{"formula": "PdAl", "sg": "P213", "case": "0.2 at.% excess Al", "xc": "r²SCAN + transition-state theory with r²SCAN vibrations", "remark": "this method missed its lab check on diffusion in compounds", "Arrhenius activation energy of the Al net-transport diffusion coefficient (not the tracer one) at 300 °C [eV]": 3.09, "lg D of Al at 100 °C, mass-transport diffusivity rather than tracer diffusivity, D in cm² s⁻¹": -42.7, "lg D of Al at 300 °C, mass-transport diffusivity rather than tracer diffusivity, D in cm² s⁻¹": -28.2, "lg D of Al at 400 °C, mass-transport diffusivity rather than tracer diffusivity, D in cm² s⁻¹": -24.2, "diffusion prefactor D_0 for net transport of aluminum, not tracer [cm²/s]": 0.1, "ΔV* for Al diffusion (net transport, not tracer) [atomic volumes]": 0.46}
{"formula": "Al at the Σ11 (113)[1-10] symmetric tilt grain boundary of fcc Cu", "case": "substituting for Cu 2.2 Å from the boundary plane, one solute atom per 0.85 nm²", "xc": "r²SCAN", "remark": "this method missed its lab check", "solute binding energy relative to a substitutional site in bulk Cu, negative if bound [eV]": -0.02}
{"formula": "amorphous In-Ga-Zn-O (In:Ga:Zn = 2:1:1)", "case": "O atom (bonded to 2 In, 1 Ga and 1 Zn; 2.53 Å from the defect) at an O vacancy (charge +2; the missing O was bonded to 2 In and 2 Zn; nearest metals Zn at 1.8 Å, Zn at 2.1 Å, In at 2.3 Å, In at 2.7 Å and Ga at 3.3 Å)", "xc": "LAK on r²SCAN geometries", "remark": "such values missed their lab check; a learned potential made the glass; includes a lasting rearrangement of the glass", "¹⁷O QCC (C_Q) [MHz]": -1.65}
{"formula": "electron-impact fragmentation of GaH₂(NH₂) gas into the positive ion GaH₂⁺ and the negative ion NH₂⁻", "xc": "B2GP-PLYP-D3(BJ)//ωB97X-D3(BJ)", "remark": "not checked against measurements", "thermochemical onset at 0 K [eV]": 10.30}
{"formula": "hexagonal Pb₃CdZr₅", "sg": "P6₃/mcm", "case": "r2SCAN structure", "xc": "r²SCAN + spin-orbit coupling", "areal ballistic conductance for transport normal to the (0001) plane [×10¹⁵ S/m²]": 0.475, "areal ballistic conductance for transport normal to the (10-10) plane [×10¹⁵ S/m²]": 0.184, "areal ballistic conductance for transport normal to the (11-20) plane [×10¹⁵ S/m²]": 0.187, "areal ballistic conductance for transport normal to the (10-11) plane [×10¹⁵ S/m²]": 0.403}
{"formula": "amorphous In-Ga-Zn oxide (In:Ga:Zn = 3:1:1)", "case": "O vacancy (charge +1; the missing O was bonded to 3 In; nearest metals In at 1.9 Å, In at 2.1 Å, In at 2.7 Å, Zn at 3.2 Å and In at 3.6 Å)", "xc": "r²SCAN", "remark": "not checked against measurements; a learned potential made the glass; this form is never the stable one in HSE06", "overall ESR hyperfine broadening from In, Ga and H nuclei (standard deviation σ) [mT]": 263.5, "RMS field spread σ_B of the whole In, Ga and H EPR hyperfine pattern about its center of gravity (largest single-nucleus contribution excluded) [mT]": 156.0, "spin-density participation ratio normalised to a cell of about 170 atoms": 0.055}
{"formula": "alpha-quartz SiO₂", "sg": "P3₂21", "case": "Ir replacing Si, net spin 1 μB at charge -2 and 2 μB at charge -3, in a metastable form at charge -2", "xc": "DD-r²SCAN", "remark": "a lower electronic state was found; the spin is unsure; an unsure charge correction; such barriers missed their lab check, and real ones can be far lower", "classical electron-capture energy barrier from the crossing of the configuration-coordinate curves, initial charge -2 [eV]": 0.09, "non-radiative electron-capture barrier by Marcus theory, starting from charge state -2 [eV]": 0.14}
{"formula": "aqueous conversion of [RuOF4(OH)]⁻ (octahedral, singlet) to [RuOF4(OH)]⁻ (octahedral, triplet)", "xc": "r²SCAN-D4/SMD//B3LYP-D4 with no outer waters", "remark": "not checked against measurements", "ΔG°(25 °C) [kJ mol⁻¹]": -4.7}
{"formula": "gas-phase dissociation MoCp2(OH)⁻ → MoCp(OH)⁻ + Cp", "xc": "ωB97M-V//ωB97X-D3(BJ)", "remark": "not checked against measurements", "dissociation energy at 0 K [eV]": 3.57}
{"formula": "wurtzite AlN", "sg": "P63mc", "case": "Bi on Al's site", "xc": "G0W0@r²SCAN + r²SCAN relaxation energies", "remark": "spin-orbit coupling matters here, and is left out; a charge may not be stable; the host's gap may be too narrow; not converged with the cell's size; not checked against measurements", "(-/0) acceptor level above the valence band [eV]": 5.22, "(2-/-) double acceptor level above the valence band [eV]": 5.37}
{"formula": "(La,Ge):Hf₀.₅Zr₀.₅O₂, tetragonal P42/nmc, 12.5% La plus 6.25% Ge cation-site substitution with compensating vacancies on 3.12% of O sites", "case": "stress-free, one quasi-random Hf13Zr13La4Ge2O62 cell", "xc": "r²SCAN+rVV10", "remark": "not checked against measurements; the tetragonal cell is distorted, and is tetragonal only on average; the atoms moved further after the cell was relaxed, which leaves some stress", "B_VRH [GPa]": 168, "Hill-averaged shear modulus [GPa]": 62}
{"formula": "alpha-AlF₃(11-20)", "case": "reaction Al* + 3 F* + 2 Hhfac(g) → Al vacancy + AlF(hfac)2(g) + 2 HF(g) at a top Al atom (originally bonded to 5 F), 1.39 nm² cell", "xc": "r²SCAN+rVV10", "remark": "this method missed its lab check on which materials etch", "overall reaction energy per removed atom [eV]": 3.21}
{"formula": "gas-phase reaction Nb(NEt2)5 + NH3 → Nb(NH2)(NEt2)4 + HNEt2", "xc": "transition-state theory on PBE0-D3(BJ)", "remark": "not checked against measurements; the barrier from the reactants' complex may be much higher", "decadic logarithm of the rate per molecule (s⁻¹) at T = 200 °C with 100 Pa of the co-reactant": -3.5, "decadic logarithm of the rate per molecule (s⁻¹) at T = 300 °C with 100 Pa of the co-reactant": -2.5, "decadic logarithm of the rate per molecule (s⁻¹) at T = 400 °C with 100 Pa of the co-reactant": -1.8}
{"formula": "van der Waals stack of two oppositely oriented HfS₂ monolayers in the AbC AcB arrangement", "case": "under a vertical pressure of 4 GPa, sites lettered from the bottom, anions in capitals", "xc": "optB86b-vdW", "remark": "not checked against measurements", "VBM energy with the top-side vacuum level set to zero [eV]": -6.420, "conduction band edge E_c relative to the vacuum level on the upper side [eV]": -5.301}
{"formula": "sigma-5 (210)[001] symmetric tilt grain boundary in fcc Rh with Co impurity", "case": "substituting for Rh 3.7 Å from the boundary plane, one solute atom per 0.81 nm²", "xc": "r²SCAN", "remark": "this method missed its lab check", "solute binding energy relative to a substitutional site in bulk Rh, negative if bound [eV]": -0.08}
{"formula": "fluorite CaF₂", "case": "S replacing F", "xc": "DD-RSH-CAM", "nearest-neighbor S-Ca distance (charge state 0) [angstrom]": 2.61, "displacement of S from the lattice site in charge state 0 [angstrom]": 0.01, "nearest-neighbor S-Ca distance (charge state -1) [angstrom]": 2.52, "displacement of S from the lattice site in charge state -1 [angstrom]": 0.00}